Calculated properties

We ran r2SCAN on La2Ag4GaAl3 (P-4m2) and found that its La 5d orbital occupancy per atom is 2.2, its band center ε_5d − E_F of occupied La states is -1.94 eV, its La 4f orbital occupancy per atom is 0.1, its band center ε_4f − E_F of occupied La states is -1.57 eV, its Ag 4d orbital occupancy per atom is 9.7 and its band center ε_4d − E_F of occupied Ag states is -5.41 eV. We ran r2SCAN on TaCoPd (C2/m) and found that its Ta 5d orbital occupancy per atom is 4.0, its band center ε_5d − E_F of occupied Ta states is -2.89 eV, its Co 3d orbital occupancy per atom is 7.7, its band center ε_3d − E_F of occupied Co states is -2.57 eV, its Pd 4d orbital occupancy per atom is 9.2 and its band center ε_4d − E_F of occupied Pd states is -3.75 eV. When CsPO2F2 (Pnma) is calculated with r2SCAN, the Cs 5p orbital occupancy per atom is 6.0, the normalized first moment of the occupied Cs 5p projected density of states about the VBM is -5.15 eV, the P 3p orbital occupancy per atom is 1.1, the normalized first moment of the occupied P 3p projected density of states about the VBM is -4.44 eV, the O 2p orbital occupancy per atom is 5.0 and the normalized first moment of the occupied O 2p projected density of states about the VBM is -1.50 eV. We ran r2SCAN+U on Rb2CoV2O7 (P-421m) and found that its Rb 4p orbital occupancy per atom is 6.0, its normalized first moment of the occupied Rb 4p projected density of states about the VBM is -9.26 eV, its Co 3d orbital occupancy per atom is 7.1, its normalized first moment of the occupied Co 3d projected density of states about the VBM is -2.61 eV, its V 3d orbital occupancy per atom is 2.9 and its normalized first moment of the occupied V 3d projected density of states about the VBM is -3.81 eV.